According to DFT (PBE), Li [Im-3m] has a density of 0.569 g/cm³, a mean distance to the nearest neighbour of 2.975 Å, a lattice constant a of 3.435 Å and a mean distance from the Li site to its 8 nearest neighbours of 2.975 Å. Experiment gives it a density of 0.534 g/cm³ (at STP) and a = 3.51 Å (bcc, higher-temperature allotrope).

According to r2SCAN+D3(BJ), GaB3N4 [#12] has a density of 3.296 g/cm³, a mean distance to the nearest neighbour of 1.507 Å, a lattice constant a of 27.30 Å, a lattice constant b of 2.616 Å, a lattice constant c of 4.476 Å and a β of the conventional cell of 94.32 °.

According to DFT (PBEsol), CoCu2In [P4mm] has a density of 9.476 g/cm³, a mean distance to the nearest neighbour of 2.518 Å, a lattice constant a of 3.030 Å, a lattice constant c of 5.743 Å and a mean distance from the In site to its 14 nearest neighbours of 2.806 Å.

At the DFT (PBEsol) level, AlGa2ScO6 [#146] shows a density of 5.149 g/cm³, a mean distance to the nearest neighbour of 1.926 Å, a lattice constant a of 5.025 Å, a lattice constant c of 13.60 Å and a mean distance from the Sc site to its 6 nearest neighbours of 2.105 Å.

According to DFT (PBEsol), BiCaK [#129] has a density of 4.014 g/cm³, a mean distance to the nearest neighbour of 3.317 Å, a lattice constant a of 5.339 Å, a lattice constant c of 8.364 Å and a mean distance from the Ca site to its 4 nearest neighbours of 3.193 Å.

According to DFT (PBE), NaCa2V3O10 [P4/mmm] has a density of 3.519 g/cm³, a mean distance to the nearest neighbour of 1.957 Å, a lattice constant a of 3.675 Å, a lattice constant c of 14.53 Å and a mean distance from the V site to its first shell of neighbours of 1.838 Å.

At the DFT (PBE) level, ScZnTlC2 [P-4m2] shows a density of 6.471 g/cm³, a mean distance to the nearest neighbour of 2.305 Å, a lattice constant a of 3.939 Å, a lattice constant c of 5.602 Å and a mean distance from the Tl site to its 6 nearest neighbours of 2.705 Å.

According to DFT (PBEsol), Zr3Mg [#221] has a density of 5.757 g/cm³, a mean distance to the nearest neighbour of 3.121 Å, a lattice constant a of 4.413 Å and a mean distance from the Zr site to its 12 nearest neighbours of 3.121 Å.

According to DFT (r2SCAN), B6N5Sb [#8] has a density of 4.412 g/cm³, a mean distance to the nearest neighbour of 1.612 Å, a lattice constant a of 9.691 Å, a lattice constant b of 2.629 Å, a lattice constant c of 8.064 Å and a β of the conventional cell of 109.9 °.

According to DFT (PBEsol), ordered Cs0.5K0.5Cl [#63] has a density of 2.913 g/cm³, a mean distance to the nearest neighbour of 3.117 Å, a lattice constant a of 4.290 Å, a lattice constant b of 21.49 Å, a lattice constant c of 6.008 Å and a mean distance from the K site to its 5 nearest neighbours of 3.023 Å.

At the DFT (PBEsol) level, Al2Mo4CO [#164] shows a density of 7.556 g/cm³, a mean distance to the nearest neighbour of 2.314 Å, a lattice constant a of 2.862 Å, a lattice constant c of 14.43 Å and a mean distance from the Mo site to its 3 nearest neighbours of 2.167 Å.

According to DFT (PBE), Cu3CTe [Amm2] has a density of 7.775 g/cm³, a mean distance to the nearest neighbour of 2.184 Å, a lattice constant a of 4.047 Å, a lattice constant b of 6.346 Å, a lattice constant c of 5.492 Å and a mean distance from the Te site to its 5 nearest neighbours of 2.777 Å.

At the DFT (PBE) level, RuMo [#221] shows a density of 10.86 g/cm³, a mean distance to the nearest neighbour of 2.695 Å, a lattice constant a of 3.112 Å and a shortest distance from Ru to another atom of 2.695 Å.

At the DFT (LDA) level, La2ScNb [Pmm2] shows a density of 7.064 g/cm³, a lattice constant a of 3.121 Å, a lattice constant b of 5.345 Å, a lattice constant c of 5.858 Å and a mean distance from the La site to its 12 nearest neighbours of 3.270 Å.

At the DFT (PBE) level, VTaO4 [#65] (spins alternating (001) planes) shows a density of 7.266 g/cm³ and a mean distance to the nearest neighbour of 2.002 Å.

At the DFT (PBE) level, SnCoO2 [Pmmm] shows a density of 6.825 g/cm³, a mean distance to the nearest neighbour of 2.273 Å, a lattice constant a of 3.278 Å, a lattice constant b of 3.422 Å, a lattice constant c of 4.547 Å and a mean distance from the Sn site to its 6 nearest neighbours of 2.337 Å.

According to DFT (PBE), PbCdH4 [P4/mmm] has a density of 7.028 g/cm³, a mean distance to the nearest neighbour of 2.281 Å, a lattice constant a of 3.765 Å, a lattice constant c of 5.395 Å and a mean distance from the H site to its 10 nearest neighbours of 2.531 Å.

At the DFT (PBE) level, Ge2Sn [#164] shows a density of 5.208 g/cm³, a mean distance to the nearest neighbour of 2.579 Å, a lattice constant a of 4.292 Å, a lattice constant c of 10.55 Å and a mean distance from the Sn site to its 4 nearest neighbours of 2.664 Å.

According to DFT (PBEsol), β-tin Ge [#141] has a density of 6.568 g/cm³, a mean distance to the nearest neighbour of 2.659 Å, a lattice constant a of 5.131 Å, a lattice constant c of 2.790 Å and a shortest distance from Ge to another atom of 2.659 Å. Measurements on Ge (fcc, Fd-3m) find a density of 5.32 g/cm³ (293 K).

At the DFT (PBEsol) level, SnZnAgMg [#216] shows a density of 6.834 g/cm³, a mean distance to the nearest neighbour of 2.922 Å, a lattice constant a of 6.749 Å and a mean distance from the Zn site to its 8 nearest neighbours of 2.922 Å.

At the DFT (PBEsol) level, CuNi [#43] shows a density of 9.382 g/cm³, a mean distance to the nearest neighbour of 2.452 Å, a lattice constant a of 8.124 Å, a lattice constant b of 8.572 Å and a lattice constant c of 4.971 Å.

According to DFT (PBEsol), NiPtNb2Si2 [#11] has a density of 9.743 g/cm³, a mean distance to the nearest neighbour of 2.411 Å, a lattice constant a of 6.300 Å, a lattice constant b of 3.738 Å, a lattice constant c of 7.179 Å and a β of the conventional cell of 91.75 °.

At the DFT (PBE) level, InGa4As2Sb3 [#160] shows a density of 5.243 g/cm³, a mean distance to the nearest neighbour of 2.614 Å, a lattice constant a of 4.328 Å, a lattice constant c of 53.23 Å and a mean distance from the In site to its 4 nearest neighbours of 2.745 Å.

At the DFT (PBEsol) level, In6N5P [#8] shows a density of 6.476 g/cm³, a mean distance to the nearest neighbour of 2.186 Å, a lattice constant a of 18.99 Å, a lattice constant b of 3.618 Å, a lattice constant c of 5.895 Å and a β of the conventional cell of 90.43 °.

According to DFT (PBEsol), Sc3Zr2N3O4 [Immm] has a density of 4.504 g/cm³, a mean distance to the nearest neighbour of 2.039 Å, a lattice constant a of 3.791 Å, a lattice constant b of 4.231 Å, a lattice constant c of 19.46 Å and a mean distance from the Zr site to its 6 nearest neighbours of 2.085 Å.

At the DFT (PBEsol) level, VHfS4 [#115] shows a density of 5.530 g/cm³, a mean distance to the nearest neighbour of 2.456 Å, a lattice constant a of 4.196 Å, a lattice constant c of 6.101 Å and a mean distance from the V site to its 4 nearest neighbours of 2.415 Å.

At the DFT (LDA) level, CaLi6Cl8 [#225] shows a density of 2.339 g/cm³, a mean distance to the nearest neighbour of 2.537 Å, a lattice constant a of 10.12 Å and a mean distance from the Ca site to its 6 nearest neighbours of 2.611 Å.

At the DFT (r2SCAN) level, Y3Au3Sb4 [I-43d] (+1.2% biaxial strain in the (001) plane) shows a density of 9.058 g/cm³, a mean distance to the nearest neighbour of 2.863 Å, a shortest distance from Sb to its first shell of neighbours of 2.784 Å, a longest distance from Sb to its first shell of neighbours of 2.804 Å and a strain normal to the (001) plane of -0.954 %. Experimentally, unstrained Y3Au3Sb4 (I-43d) has a density of 9.35 g/cm³ (directly measured density).

At the DFT (PBEsol) level, alpha-Al2O3 [R-3c] shows a density of 3.954 g/cm³, a mean distance to the nearest neighbour of 1.862 Å, a lattice constant a of 4.775 Å, a lattice constant c of 13.01 Å and a mean distance from the Al site to its 6 nearest neighbours of 1.918 Å. Experimentally, it has a density of 3.98 g/cm³ (ceramic, sintered) and a = 4.758, c = 12.991 Å (sapphire, 298 K).

At the DFT (PBEsol) level, TaHfSr2O6 [#12] shows a density of 7.926 g/cm³, a mean distance to the nearest neighbour of 2.130 Å, a lattice constant a of 9.883 Å, a lattice constant b of 5.713 Å, a lattice constant c of 5.746 Å and a β of the conventional cell of 125.5 °.

According to DFT (PBEsol), Zn2MnS3 [#119] has a density of 4.038 g/cm³, a mean distance to the nearest neighbour of 2.321 Å, a lattice constant a of 3.768 Å, a lattice constant c of 16.33 Å and a mean distance from the Zn site to its 4 nearest neighbours of 2.318 Å.

According to DFT (PBEsol), Na3Fe3PtO8 [R-3m] (remark: not the ground state; doubtful: the cells may be in different spin or electronic states, so their differences needn't come from the stated change) has a density of 5.450 g/cm³, a mean distance to the nearest neighbour of 2.098 Å, a lattice constant a of 6.027 Å, a lattice constant c of 16.26 Å and a mean distance from the Pt site to its 6 nearest neighbours of 2.020 Å.